Simulation summary

Compound & Space group & Method & E$_{f}$ [eV per atom] \\
\hline
CsPuSnF$_{6}$ & P1 & r2SCAN & -3.27 \\
Mg$_{2}$PtGa$_{6}$ & C2/m & r2SCAN & -0.25 \\
K$_{2}$NpSnO$_{6}$ & Fm$\bar{3}$m & r2SCAN & -2.45 \\
Sc$_{4}$Co$_{2}$NiGa & R$\bar{3}$m & r2SCAN & -0.45 \\
CsFeCl$_{4}$ (caesium tetrachloroferrate(III)) & Pnma & r2SCAN+U+rVV10 & -1.54 \\
RaBe$_{3}$O$_{4}$ & P$\bar{6}$2c & r2SCAN & -2.85 \\
YPtCuSn$_{2}$ & I$\bar{4}$m2 & r2SCAN & -0.53 \\
V3PtC & Pm-3m & r2SCAN & -0.54 \\
Sc$_{3}$RhPtGa$_{3}$Ge & P$\bar{6}$ & r2SCAN & -0.98 \\
Y$_{4}$PtSe$_{3}$ & Cmmm & r2SCAN & -1.86 \\
Tl$_{2}$NpPuSe$_{4}$ & P2/m & r2SCAN+rVV10 & -1.39 \\
C$_{2}$H$_{3}$O$_{3}$PPb & R$\bar{3}$ & r2SCAN+rVV10 & -0.98 \\